Formula & Space group & System & Method & Remark & Surface energy γ [J/m2] \\
\hline
Mn3Pd7 & C2/m & (31-1) surface & r²SCAN+rVV10 & - & 2.09 \\
Li$_2$EuGeSe$_4$(110) surface & I$\bar{4}$2m, no. 121 & - & r²SCAN & - & 0.46 \\
Gd$_3$GaO(010) surface & Pnma, no. 62 & - & r²SCAN & - & 1.12 \\
Sr$_2$La$_2$MgZr$_3$O$_{12}$(11$\bar{2}$) surface & P1, no. 1 & - & r²SCAN & - & 1.30 \\
NaZn$_4$Sb$_3$(11$\bar{2}$0) surface & P6$_3$/mmc, no. 194 & - & GGA-PBEsol & - & 0.38 \\
Sm$_4$RhIn(111) surface & F$\bar{4}$3m, no. 216 & - & r²SCAN & - & 1.03 \\
Cu$_2$BeSnTe$_4$(110) surface & I$\bar{4}$, no. 82 & - & r²SCAN & may be polar & 0.43 \\
CsHoTe$_2$(10$\bar{1}$0) surface & P6$_3$/mmc, no. 194 & - & r²SCAN+rVV10 & - & 0.46 \\
ZrNiIr(110) surface & Imma, no. 74 & without spin polarization & r²SCAN & - & 2.25 \\
Fe$_8$Co$_2$Si(100) surface & C2/m, no. 12 & - & r²SCAN & - & 2.66 \\
A15 Nb$_3$Ir(221) surface & - & - & r²SCAN & - & 2.91 \\
Ba$_2$ZnN$_2$(110) surface & I4/mmm, no. 139 & - & r²SCAN+rVV10 & - & 0.55 \\